First-principles data

crystal; space group; case; functional; remark; result
Sc2Ag2Cu2MgIn; #115; same cell size and shape as Sc2Ag2Cu2InGa; r2SCAN; -; "elastic stiffness c33 138.6 GPa; elastic stiffness c44 67.07 GPa; VRH Poisson's ratio 0.330; v_L (polycrystal) 4.876 km/s; transverse elastic wave velocity in the polycrystal 2.455 km/s; elastic Debye temperature θ_D 319.5 K"
Y3Ni2MnAl3; #189; spiral magnetic structure, 120° turn angle; WC; doubtful; relative total energy (ferromagnetic start = 0) -19.22 meV per Mn atom